Computed values

[rVV10] C18H8N4O2 (C2/m, No. 12), +2% uniaxial strain along [100]: energy relative to the unstrained cell = 0.143 meV/atom, uniaxial stress, positive in tension = 0.202 GPa
[r2SCAN] Sc5Pt4In (P4/mmm, No. 123): formation energy = -1.16 eV per atom
[r2SCAN] ordered Mg0.8Zn0.2Te (R-3m, No. 166): volume = 25.7 Å³ per atom
[PBEsol] Rb3CrO4 (I-42m, No. 121), on the lattice of K3CrO4: reflectance at 589 nm = 10.49 %, refractive index at 589 nm = 1.957, extinction coefficient at 589 nm = 0.036, refractive index at 193 nm = 2.000, extinction coefficient at 193 nm = 1.123